DFT results

With r2SCAN with HSE06's shift, we obtain for a-Sb32Ge6Se62 (remark: a learned potential made the glass) a RI at 1550 nm of 3.017. With r2SCAN with HSE06's shift, we obtain for a-Sb40Se10S50 (remark: a learned potential made the glass) a RI at 1550 nm of 2.844. With r2SCAN with HSE06's shift, we obtain for a-P11Se62S27 (remark: a learned potential made the glass) a RI at 1550 nm of 2.454. With r2SCAN with HSE06's shift, we obtain for a-In11Sn7Se82 (remark: a learned potential made the glass) a RI at 1550 nm of 2.987. With r2SCAN with HSE06's shift, we obtain for a-Ge36Sn9Se55 (remark: a learned potential made the glass) a RI at 1550 nm of 3.199. With r2SCAN with HSE06's shift, we obtain for a-As42Te58 (remark: a learned potential made the glass) a RI at 1550 nm of 4.559. With r2SCAN with HSE06's shift, we obtain for a-Si30Te70 (remark: a learned potential made the glass) a RI at 1550 nm of 2.972. With r2SCAN with HSE06's shift, we obtain for a-Ge35Te50S15 (remark: a learned potential made the glass) a RI at 1550 nm of 3.880. Calculations on a-Sb23As7Ge7Te63 with r2SCAN with HSE06's shift (remark: a learned potential made the glass) yield a RI at 1550 nm of 4.943. Calculations on a-Ge27Ag15S58 with r2SCAN with HSE06's shift (remark: a learned potential made the glass) yield a RI at 1550 nm of 2.443. With r2SCAN with HSE06's shift, we obtain for a-As36Sb20Ge14Te30 (remark: a learned potential made the glass) a RI at 1550 nm of 4.769. Calculations on a-Si45As6Se49 with r2SCAN with HSE06's shift (remark: a learned potential made the glass) yield a RI at 1550 nm of 2.492.